Within PBE0-D3(BJ)//ωB97X-D3(BJ), the gas-phase dissociative electron attachment e⁻ + MoOCl(NH2) → MoOCl⁻ + NH2 (remark: not checked against measurements; a ground state's spin is unsure) is found to have a thermochemical threshold energy at 0 K of 2.36 eV.